Q: What does r2SCAN+rVV10 give for an MFM capacitor at V = 0 (film: Pca21 Hf₀.₅Zr₀.₅O₂ (001), both electrodes: Rh (111)) (8 cation planes thick, ordered alloy, fcc Rh strained to fit the film, abrupt single-domain model, polarization counted from cubic fluorite, at the interface that the polarization points toward) (remark: not checked against measurements; the electrode is strained by up to 5.4%)?
A: The interface distance d from the film's terminal cations to the electrode's first atomic layer is 2.46 angstrom, the rumpling of the electrode's first atomic plane is 0.42 angstrom, the net charge of the nearer electrode half by Bader partitioning, normalised to interface area is -1.93 e/nm², the mean Bader charge q_Bader of the film's outermost O is -1.22 e and the maximum height of the film's O atoms above its outermost cation plane is 0.36 angstrom.

Task: estimate the ωB97M-V/C-PCM//B3LYP-D4 result for the cleavage of the Ge–Si bond by aqueous F⁻ in the GeH(GeH₃)(SiH₃)-SiH₃ cluster model of SiGe (3 extra explicit H2O, [etchant] = 1 M, direct route, no adduct) (remark: this method missed its lab check; ωB97M-V's barriers for Ge and SiGe are far above those from measured etch rates).
Answer: effective activation Gibbs energy at 25 °C (maximum rise above the lowest preceding minimum, reactants included) 179.3 kJ/mol and log10 of the per-bond transition state theory rate in s⁻¹ at 25 °C in 1 M etchant -18.6

Task: estimate the r2SCAN on HSE06 geometries result for V_Al in alpha-Al₂O₃ (charge +1, spin 1, about C1 symmetry, nucleus: O with 3 Al at 1.87 to 1.93 Å, with the most spin, mean of 2 alike) (remark: the state is in doubt; in a test radical the isotropic part was over 25% off the all-electron value).
Answer: isotropic ¹⁷O hyperfine constant A_iso -45.8 MHz and oxygen-17 anisotropic hyperfine constant b, defined by A∥ = a + 2b -55.6 MHz

Q: What does HISS give for an O vacancy with added H near the interface of SiO2 on Si(001) (model 2) (depth in Si = 0.8 Å, relative to interface 1) (remark: one site in one model; not checked against measurements)?
A: The E_bind (isolated H atom reference, EF = E_VBM(Si), > 0 if bound) is 2.34 eV.

Q: What does ωB97M-V//ωB97X-D3(BJ) give for the dipolar dissociation (DD) channel e⁻ + GeHFCl₂ → F⁻ + [GeHCl₂]⁺ + e⁻ (gas phase) (remark: not checked against measurements)?
A: The thermodynamic threshold energy at 0 K is 10.07 eV.

Task: estimate the r2SCAN meta-GGA result for As_O in β-Ga₂O₃ (charge state -1, at the O site coordinated by 3 Ga at 1.84–1.94 Å).
Answer: O Bader charge (mean of 3 atoms, 3.2 Å from defect centre) -1.31 e, Bader charge on a single Ga atom at 3.2 Å from the defect centre 1.99 e, Bader charge on a single O atom at 3.3 Å from the defect centre -1.29 e, Bader charge on a single O atom at 3.4 Å from the defect centre -1.31 e and O Bader charge (mean of 2 atoms, 4.8 Å from defect centre) -1.30 e

Q: What does DD-RSH-CAM give for interstitial B in zinc-blende AlAs [F-43m] (remark: a lower state may be missing; a charge may not be stable; this method missed its lab check)?
A: The (+/0) donor level above the valence band is 1.42 eV, the (+/0) donor level below the conduction band is 0.82 eV, the (0/−) acceptor level above the valence band is 1.60 eV and the (0/−) acceptor level below the conduction band is 0.64 eV.

Q: What does HSE06-D3(BJ)//r2SCAN+rVV10 give for the reaction Ru(PhEt)(Et-chd·H)* + H2 → RuH(PhEt)(Et-chd·H)* + H* (with that H on an atom that held the fragment) on Cu2O(100) with 5.6 bridging OH per nm² (a model of copper's native oxide), carrying the product of O-H* + Ru(PhEt)(Et-chd) → O-Ru(PhEt)(Et-chd·H)* (1.43 nm² supercell) (remark: not checked against measurements; a lower path may exist)?
A: The activation barrier from the adsorbed state is 1.20 eV and the ΔE‡ relative to the separated reactants is 1.07 eV.